- BaMgAu₂Zn₂ (P-3m1): PET-OMAD-S (machine-learned potential) lowest optical phonon at the zone centre (negative if imaginary) 51.67 cm⁻¹
- CsAlF₄ (cesium tetrafluoroaluminate) (P-62m): r²SCANh calculated widest gap near the Fermi level 9.080 eV, calculated gap between filled and empty levels 9.080 eV
- BaRhBiO₆ (P312), neutral O self-interstitial, 27 atoms per supercell: GGA-PBEsol net spin moment of the cell 6 μB, largest spin moment on one atom 0.877 μB
- Rb₂PdF₂Cl₂ (Pmm2), neutral vacant F site, 28 atoms per supercell, pure elements as reference: GGA-PBEsol defect formation energy 4.0 eV
- La₃NiSi₃ (Imm2), (010) facet, 6.5 Å thick: HSE06 hybrid DFT density of states within about 0.2 eV of the Fermi level 0.891 states/eV per atom
- Ti7C2N5 (R-3m), O substituting for N (site 2 of 3), 20% O: PBEsol+DMFT largest lasting moment of a d shell in the paramagnet 0.206 μB, largest instantaneous moment of a d shell 1.505 μB
- La₂Zn₃AlGe₄ (C222), Si on the Ge site (site 1 of 3), 1 out of 12: PET-OMat-S (machine-learned potential) substitution energy 0.2 eV
- Ru₅Ni₂ (R-3m), (11-20) facet, 4.0 Å thick: r2SCAN meta-GGA surface energy 2.8 J/m²
- InSnBi (P3m1), (11-20) facet, 5.1 Å thick: r²SCAN+SOC (remark: doubtful: it includes the strain energy of another functional's geometry) surface energy 0.2 J/m²
- BaSr₃Zn₂ (C2/m): r2SCAN meta-GGA energy of formation -0.1 eV per atom
- Mg₂ZnSb₂ (P3m1), neutral vacant Zn site, 45 atoms per supercell, pure elements as reference: MS-PBEl (remark: doubtful: it includes the strain energy of another functional's geometry) defect formation energy 0.6 eV
- Ca₂La₂Pd₂CuAg (Cm): GGA-PBEsol energy of formation -0.5 eV per atom
- CoAuSn6 (R-3), Ag substituting for Au, 1 in 4: optB88-vdW (remark: doubtful: it includes the strain energy of another functional's geometry) substitution energy 0.6 eV
- Mg₂Pt₉Sb (P4/mmm), Cd on the Mg site, 1 out of 8: r2SCAN meta-GGA lattice constant a 3.961 Å, lattice constant c 12.00 Å, mean distance from the doped site to its 12 nearest neighbours 2.823 Å, change in volume per atom 0.509 %
- HfZr₂TiN₄ (C2/m), neutral vacant Hf site, 32 atoms per supercell: r2SCAN meta-GGA density of states within about 0.4 eV of the Fermi level 0.276 states/eV per atom
- Y₄PdGa₁₂ (Im-3m), neutral Ga-on-Y antisite, 34 atoms per supercell: HSE06 hybrid DFT density of states within about 0.4 eV of the Fermi level 0.256 states/eV per atom
- InSe (indium monoselenide) (Cm): MACE-MPA-0+D3(BJ) (machine-learned potential) elastic constant C44 8.85 GPa, Poisson's ratio (Hill average) 0.271
- CsCl-type neptunium arsenide (Pm-3m), (110) facet, 9.7 Å thick: GGA-PBEsol density of states within about 0.2 eV of the Fermi level 2.708 states/eV per atom, spin polarisation near the Fermi level 90.30 %, largest spin moment on one atom 3.892 μB
- Co₃NiP₄ (Pm): HSE06 hybrid DFT density of states within about 0.4 eV of the Fermi level 0.322 states/eV per atom
- ScInGaN3 (C2/m), Cd substituting for Ga (site 1 of 2), 1 in 4: r²SCAN+D3(BJ)-ATM substitution energy 2.8 eV
- Zr2Ti3N5 (Immm), (010) surface, 6.6 Å film: HISS work function 2.4 eV
- NbTi₅C₆ (C2/m), (010) facet, 13.8 Å thick: HSE06 hybrid DFT (remark: doubtful: it includes the strain energy of another functional's geometry) surface energy 4.0 J/m²
- EuZnSbF, (100) film, about 8 Å thick: r2SCAN meta-GGA largest spin moment on one atom 6.585 μB
- Sc₂RuZn₂ (I4/mmm), (110) facet, 4.5 Å thick: HISS (remark: doubtful) density of states within about 0.2 eV of the Fermi level 0.602 states/eV per atom
- ScAgCr₂O₈ (I-4m2), vanadium on the Cr site (site 2 of 2), 1 out of 6: r²SCAN+rVV10 net spin moment of the cell 1 μB, largest spin moment on one atom 0.279 μB
- Ca₂BiSb (R3m), (11-20) facet, 4.9 Å thick: DFT-LDA ionization potential 4.1 eV
- AsP3 (R3m), Se substituting for As, 1 in 16: rVV10 lattice constant a 3.446 Å, lattice constant c 25.95 Å, mean distance from the doped site to its 3 nearest neighbours 2.411 Å, change in volume per atom 1.081 %
- La₃IrAu (Cmcm), neutral vacant Ir site, 30 atoms per supercell: GGA-PBEsol density of states within about 0.4 eV of the Fermi level 1.093 states/eV per atom
- Ta3TiVC5 (R3m), neutral Ta vacancy (site 2 of 3), 40-atom cell, from the pure elements: r2SCAN meta-GGA defect formation energy 5.6 eV
- WMoSSe₃, neutral vacant Se site (site 2 of 3) in a sheet, 36 atoms per supercell, pure elements as reference: r²SCAN+D3(BJ)-ATM defect formation energy 2.9 eV
- MgGaAlSe₂S₂ (C2): revM06 volume 24 Å³ per atom
- Sc₃Hf₂N₄ (C2/m): r2SCAN meta-GGA volume 13 Å³ per atom